Q: What does SevenNet-l3i5 (machine-learned potential) give for Zr<sub>6</sub>CdGa [Pm-3] (remark: without LO-TO splitting)?
A: The top zone-centre optical mode is 198 1/cm.

Q: What does GW (G₀W₀@HSE06) give for Li3AgCl4 [R3m] (-1% biaxial strain in the (0001) plane)?
A: The calculated E<sub>g</sub>^dir is 5.541 eV.

Q: What does vdW-DF3-opt2 give for Al4GaInN6 [Cm]?
A: The ΔE<sub>f</sub> is -1.12 eV per atom.

Task: estimate the PBEsol result for CaLa2Ir [R3m].
Answer: ΔE<sub>f</sub> -0.36 eV per atom